* Hf2Sn3O10 [Cmmm, orthorhombic]: GGA-PBE hole mass (harmonic mean over directions) 1.805 m_e, shear modulus (Hill average) 90.84 GPa, Young's modulus (Hill average) 234.2 GPa